r2SCAN gives Al2 Ni1 Pt1 Si2 (P4̄m2, tetragonal) a density of 6.73 g cm⁻³, an E_hull (compound itself excluded from the hull) of 30 meV atom⁻¹, a cohesive energy of 5.14 eV per atom and an electronic DOS g(EF) of 0.23 per eV per atom.
r²SCAN+rVV10 gives the (101̄2) facet of Li1 P1 Sr1 (P6₃/mmc, hexagonal) an E_surf of 0.9 J/m².
r²SCAN's bands fitted to HSE06's (with spin-orbit coupling) gives Ag3TaSe4 (P-43m) (temperature: 900, bands: hse06, carriers: electrons, doping: 19) a bandgap of the input band structure (HSE06 with SOC) of 2.45 eV.
HSE06 gives Ge7 Mn1 O16 (Cmmm, orthorhombic) a heat of formation of -1.7 eV per atom.